formula & system & theory & remark & nuclear quadrupole coupling constant C_Q of ⁶⁷Zn [MHz] & EFG tensor asymmetry \\
\hline
InGaZnO4 in the amorphous state & Zn atom (bonded to 4 O; 2.41 Å from the defect) at an O vacancy holding one H (charge +1; as H on metal; the missing O was bonded to 1 In, 1 Ga and 1 Zn; nearest metals In at 1.9 Å, Ga at 2.3 Å, Zn at 2.4 Å, In at 2.8 Å and In at 3.4 Å) & DFT-r2SCAN & such values missed their lab check; a learned potential made the glass & 34.1 & 0.66 \\